Formula, Case, Theory, Remark, Change in adsorption energy relative to the clean surface (positive = weaker binding) [eV]
H(ads) on Ru(0001) predosed with H to 5.0 atoms per nm², 1.59 nm² cell, RPBE//rev-vdW-DF2, the same calculation in rev-vdW-DF2 missed its lab check on clean surfaces; the clean surface's cell may differ in width, 0.03
Al(CH3)3 on the (110) surface of molybdenum precovered with 3.6 CH3 species per nm², 1.12 nm² cell, r2SCAN+rVV10//rev-vdW-DF2, the same calculation in rev-vdW-DF2 missed its lab check on clean surfaces; an adsorbed state may be short-lived, 0.35
HCOOH on Cl-precovered Rh(111) (6.0 Cl/nm²), 1.01 nm² cell, RPBE//rev-vdW-DF2, the same calculation in rev-vdW-DF2 missed its lab check on clean surfaces; an adsorbed state may be short-lived, 0.21